formula & space group & theory & result \\
\hline
Cl2 F1 In1 & #71 & r²SCAN+rVV10 & formation energy -1.92 eV atom⁻¹ \\
Ni1 O3 Ra1 & #99 & r²SCAN & volume 12.7 Å3/atom \\